Computed values

Zr6PtBi2(0001) slab (P-62m) by r2SCAN (remark: on the Zr3Pt side of (0001), nearest to Zr) → r²SCAN barrier height ΔE‡ for dissociating adsorbed H2S 0.09 eV, r2SCAN saddle-point energy for H2S dissociation -0.951 eV
BaAl4S7 (Pmn21) by the study of doping limits (r2SCAN, against HSE06's band edges) → n-type doping limit (E_CBM − EF) 1.02 eV, Fermi-level limit for hole doping, measured upward from the top of the valence band 0.31 eV, larger of the doping-limit offsets EC − E_lim(n) and E_lim(p) − EV 1.02 eV
zinc silicate-IV by r2SCAN → magnetic moment per atom 0.0 μ_B/atom
BiOS (I4/mmm), missing O atom (V_O) by the study of a defect in DD-RSH-CAM (with r2SCAN+rVV10's lattice and size correction) → DD-RSH-CAM depth of the O vacancy's deepest charge transition level from the nearer of the VBM and CBM 0.21 eV, depth of the defect donor level below the conduction band edge (DD-RSH-CAM functional) 0.21 eV
rock-salt ZrC (Fm-3m) by RPA on RPBE's orbitals, for r2SCAN+rVV10's lowest face → surface formation energy calculated within the random-phase approximation (RPA) 2.02 J/m^2
Ti6N5(021) slab (C2/m) by RPA, on RPBE's structures → adsorption energy of CO in the random phase approximation -1.75 eV
Pb5Bi2S8 (P-3m1) by HSE06 → calculated lowest direct bandgap 0.93 eV, calculated Eg^SOC 0.43 eV
Sn4SbTe3 (I4/mmm) by r2SCAN+rVV10 → atomic volume 31 A^3/atom